hydroxyl-covered monoclinic HfO2(-111) with OH densities of 2.3 nm⁻² (terminal) and 2.3 nm⁻² (bridging), surface Hf atom (bonded to 6 O and H; 1.6 Å below the adsorbate-free surface's top heavy atom; one of 2 alike) beside intact adsorbed Si2H6, surface coverage 0.76 nm⁻² by HSE06 ΔSCF on r2SCAN+rVV10 geometries (remark: its lab check passed, but had no case like this; less sure for a transition metal in a compound) → ΔEB(Hf 4f7/2) relative to the substrate line 0.02 eV
amorphous SiO2 with 4.1 OH per nm², Hf atom (in Cl2Hf; bonded to 2 Cl, and to 2 O of the surface) of the adsorbed product of the step O-H* + O-HfCl3* → (O)2HfCl2* + HCl (earlier: HfCl4 binds at O-H and loses Cl as HCl), coverage 0.69 per nm² by PBEsol ΔSCF on r2SCAN+rVV10 geometries (remark: not checked against measurements; one small patch, and a learned potential made the glass; the surface is metastable, as it has a lower form; the product may have lower forms; less sure for a transition metal in a compound) → hafnium 4f7/2 core-electron binding energy shift (ΔCEBE) from Hf bonded to 4 Cl in gaseous HfCl4 -0.96 eV
adsorbate-free Ru(0001), Hf atom (bonded to 4 N, and to Ru of the surface) of intact adsorbed Hf(NMe2)4, surface coverage 0.99 nm⁻² by RPBE ΔSCF on r2SCAN+rVV10 geometries (remark: not checked against measurements; less sure for a transition metal in a compound) → core-level Hf 4f7/2 binding-energy shift (relative to Hf bonded to 4 N in gaseous Hf(NMe2)4, after adding the adsorbate-free surface's work function) -0.16 eV
adsorbate-free Mo(110), Hf atom (in C11H13Hf; bonded to H and 11 C, and to 3 Mo of the surface) of reacted HfCp2Me2 (split into C11H13Hf (on Mo) and CH3 (on Mo)), surface coverage 0.89 nm⁻² by RPBE ΔSCF on r2SCAN+rVV10 geometries (remark: not checked against measurements; other products may be lower; less sure for a transition metal in a compound) → core-level Hf 4f7/2 binding-energy shift (relative to Hf bonded to 12 C in gaseous HfCp2Me2, after adding the adsorbate-free surface's work function) -1.01 eV